formula & symmetry & case & method & remark & isotropic ⁶⁹Ga hyperfine coupling a [MHz] & axial ⁶⁹Ga hyperfine coupling b (A∥ = a + 2b) [MHz] \\
\hline
GaN (gallium nitride) & - & nearest-neighbor O_N–Fe_Ga pair, charge 0, spin 2, about Cs symmetry, nucleus: Ga with 4 N at 1.92 to 1.96 Å, 3.12 Å from the atom with the most spin, mean of 2 alike & DD-PBE0 on HSE06 geometries & the isotropic part lacks core polarization & 11.1 & 0.87 \\
zinc-blende GaP & F-43m & Si on Ga's site next to a vacancy of Ga, charge 0, spin 1, about Cs symmetry, nucleus: Ga with 4 P at 2.35 to 2.38 Å, 2.35 Å from the atom with the most spin, mean of 2 alike & PBEsol on HSE06 geometries & the isotropic part lacks core polarization & -12.7 & 1.75 \\
GaAs (gallium arsenide) & - & nearest-neighbor Zn_Ga–Si_As pair, charge -1, spin 1/2, about C3v symmetry, nucleus: Ga with 4 As at 2.45 to 2.46 Å, 6.18 Å from the atom with the most spin, mean of 3 alike & PBEsol on HSE06 geometries & the isotropic part lacks core polarization & 27.2 & 4.91 \\
rutile SnO2 & P42/mnm & Ga on Sn's site next to Ga on Sn's site, charge -1, spin 1/2, about Cs symmetry, nucleus: Ga with 6 O at 1.94 to 2.17 Å, part of the defect, 2.17 Å from the atom with the most spin & PBEsol on HSE06 geometries & the isotropic part lacks core polarization & -46.0 & -0.63 \\
beta-gallium oxide & - & nearest-neighbor Li_i–Zn_Ga pair, charge +1, spin 1/2, on the Ga site with 4 O at a mean 1.84 Å, about C1 symmetry, nucleus: Ga with 6 O at 1.92 to 2.08 Å, 2.01 Å from the atom with the most spin & r²SCAN on HSE06 geometries & the isotropic part lacks core polarization; in a test radical the isotropic part was over 25% off the all-electron value & -50.5 & -0.29 \\
InGaZnO4 & P2/m & Li on Zn's site next to interstitial F, Ga and Zn ordered in rows, charge +1, spin 3/2, about C1 symmetry, nucleus: Ga with 5 O at 1.85 to 2.07 Å, 4.31 Å from the atom with the most spin & DFT-HSE06 & the isotropic part lacks core polarization & -38.5 & -1.03 \\